| Compound | Space group | System | Theory | Result |
|---|---|---|---|---|
| Ti<sub>3</sub>AlC<sub>2</sub> MAX phase | - | +1.5% shear strain between [1-100] and [0001] | PET-OMat-S (machine-learned potential) | strain-induced change in total energy 1.024 meV/atom; σ<sub>shear</sub> 1.701 GPa |
| Zr2TiSn2Se10 | P3m1 | -1.6% uniaxial strain along [1-100] | rev-vdW-DF2 | strain-induced change in total energy 2.033 meV/atom; tension-positive uniaxial stress -1.528 GPa |